r2SCAN run on TiVFeRu in P4mm finished: unscreened plasma energy of free electrons = 4.08 eV, lowest plasmon = 12.59 eV, sunlight absorbed by an opaque piece = 41 %, daylight through a 10 nm film = 14 %, width of hyperbolic range = 0.00 eV, mean interband ε2 from 800 to 2500 nm = 39
r2SCAN run on BaMg₆Sn₄ in P6̄m2 finished: unscreened plasma energy of free electrons = 3.12 eV, least unscreened plasma energy over polarisations = 1.76 eV, lowest plasmon = 11.76 eV, sunlight absorbed by an opaque piece = 44 %, daylight through a 10 nm film = 13 %, width of hyperbolic range = 0.00 eV
r2SCAN run on SrCa₂Al₉ in R3̄m finished: unscreened plasma energy of free electrons = 4.23 eV, lowest plasmon = 13.37 eV, plasmonic quality −ε1/ε2 at 633 nm = 0.50, sunlight absorbed by an opaque piece = 30 %, daylight through a 10 nm film = 18 %, width of hyperbolic range = 0.00 eV
r2SCAN run on Ir₃Pt in P4/mmm finished: unscreened plasma energy of free electrons = 8.12 eV, least unscreened plasma energy over polarisations = 7.33 eV, plasmonic quality −ε1/ε2 at 633 nm = 0.82, sunlight absorbed by an opaque piece = 19 %, daylight through a 10 nm film = 10 %, width of hyperbolic range = 0.00 eV
r2SCAN run on LaCuSiN in P4/nmm finished: unscreened plasma energy of free electrons = 4.38 eV, least unscreened plasma energy over polarisations = 2.35 eV, lowest plasmon = 13.54 eV, sunlight absorbed by an opaque piece = 54 %, daylight through a 10 nm film = 46 %, width of hyperbolic range = 0.48 eV
r2SCAN run on CaLaCu₂ in Fm3̄m finished: unscreened plasma energy of free electrons = 4.38 eV, lowest plasmon = 9.98 eV, sunlight absorbed by an opaque piece = 41 %, daylight through a 10 nm film = 35 %, mean interband ε2 from 800 to 2500 nm = 30
r2SCAN+rVV10 run on La4GeTeS2 in P2/m finished: unscreened plasma energy of free electrons = 3.31 eV, least unscreened plasma energy over polarisations = 2.95 eV, lowest plasmon = 11.08 eV, sunlight absorbed by an opaque piece = 62 %, daylight through a 10 nm film = 56 %, width of hyperbolic range = 0.00 eV
r2SCAN run on V5FeIr4 in P4/mmm finished: unscreened plasma energy of free electrons = 5.16 eV, least unscreened plasma energy over polarisations = 3.11 eV, lowest plasmon = 12.61 eV, sunlight absorbed by an opaque piece = 37 %, daylight through a 10 nm film = 13 %, width of hyperbolic range = 0.00 eV
r2SCAN run on Au₅Sb₃ in P4/mmm finished: unscreened plasma energy of free electrons = 6.61 eV, lowest plasmon = 9.28 eV, plasmonic quality −ε1/ε2 at 633 nm = 1.2, sunlight absorbed by an opaque piece = 20 %, daylight through a 10 nm film = 19 %, width of hyperbolic range = 0.00 eV
r2SCAN run on Ca₂Pd₅Zn₂In in P4/mbm finished: unscreened plasma energy of free electrons = 4.15 eV, least unscreened plasma energy over polarisations = 3.41 eV, lowest plasmon = 9.46 eV, plasmonic quality −ε1/ε2 at 633 nm = 0.67, sunlight absorbed by an opaque piece = 37 %, daylight through a 10 nm film = 37 %
r2SCAN run on Ba₂Pd₅P in I4mm finished: unscreened plasma energy of free electrons = 2.90 eV, least unscreened plasma energy over polarisations = 1.00 eV, sunlight absorbed by an opaque piece = 55 %, daylight through a 10 nm film = 33 %, width of hyperbolic range = 0.13 eV, mean interband ε2 from 800 to 2500 nm = 13
r2SCAN run on Ag₅Sb in C2/m finished: unscreened plasma energy of free electrons = 5.91 eV, least unscreened plasma energy over polarisations = 5.08 eV, plasmonic quality −ε1/ε2 at 633 nm = 0.52, sunlight absorbed by an opaque piece = 31 %, daylight through a 10 nm film = 22 %, width of hyperbolic range = 0.00 eV
r2SCAN run on UPuNiPt in F4̄3m finished: unscreened plasma energy of free electrons = 2.04 eV, lowest plasmon = 14.15 eV, sunlight absorbed by an opaque piece = 39 %, daylight through a 10 nm film = 14 %, mean interband ε2 from 800 to 2500 nm = 52
r2SCAN run on Pt₃Zn₂Al in P3̄m1 finished: unscreened plasma energy of free electrons = 7.50 eV, least unscreened plasma energy over polarisations = 7.31 eV, lowest plasmon = 19.46 eV, plasmonic quality −ε1/ε2 at 633 nm = 0.91, sunlight absorbed by an opaque piece = 29 %, daylight through a 10 nm film = 45 %
r2SCAN run on Ca4AuSn3 in Pmm2 finished: unscreened plasma energy of free electrons = 2.64 eV, least unscreened plasma energy over polarisations = 1.41 eV, lowest plasmon = 11.47 eV, sunlight absorbed by an opaque piece = 54 %, daylight through a 10 nm film = 32 %, width of hyperbolic range = 0.00 eV
r2SCAN+rVV10 run on PdVSe₅ in Cmcm finished: unscreened plasma energy of free electrons = 3.69 eV, least unscreened plasma energy over polarisations = 0.58 eV, lowest plasmon = 6.45 eV, sunlight absorbed by an opaque piece = 48 %, daylight through a 10 nm film = 33 %, width of hyperbolic range = 0.79 eV